DFT results

(110)-oriented RbKCdO₂ surface (I4mm), t_film = 11.3 Å | PBEsol | calculated energy band gap 1.7 eV
Ni₄ZnO₅, (001) slab, slab thickness ca. 7 Å, Miller indices {110} in the underlying cubic lattice, Fe substitution at the outermost Ni positions | HSE06 (remark: doubtful) | calculated energy band gap 1.6 eV
ordered MoS₀.₅SeTe₀.₅ (C2/m), 2D form, layer count 2 | HSE06+D3 | calculated energy band gap 1.6 eV
GaAl₂PSb₂ (Imm2) | N12-SX | calculated energy band gap 1.2 eV
RbYIn₂I₆ (R3) | MS-PBEl | calculated energy band gap 2.9 eV
(001)-oriented Ti₆Ru₅Ir surface (Immm), t_film = 12.9 Å | HSE06 | calculated energy band gap 0.0 eV
(110)-oriented La₂AuGe surface (Fm-3m), t_film = 7.9 Å | HISS+SOC | calculated energy band gap 0.0 eV
Ir₆Al₂B, (111) slab, thickness t ≈ 9 Å (ordered-cell indices), In substitution at the outermost Al sites | HSEsol | calculated energy band gap 0.0 eV